Sc2TiO5 (Cmc21, #36); the Bethe-Salpeter equation (on r2SCAN's bands); E_b^BSE (lowest singlet exciton) 0.959 eV; energy of the first non-dark singlet exciton relative to the lowest singlet 3 meV; singlet–triplet energy gap ΔE_ST 186.9 meV
wolframite-type indium tantalate, gap: G0W0; the Bethe-Salpeter equation (on r2SCAN's bands); E_b^BSE (lowest singlet exciton) 0.732 eV; splitting between the lowest singlet and the lowest bright exciton 99 meV; energy of the first non-dark singlet exciton relative to the lowest singlet 99 meV; total oscillator strength density of the lowest-lying bright exciton 0.20 per nm³; first bright exciton's oscillator strength in its most strongly absorbed polarisation 0.6 per nm³; singlet–triplet energy gap ΔE_ST 125.5 meV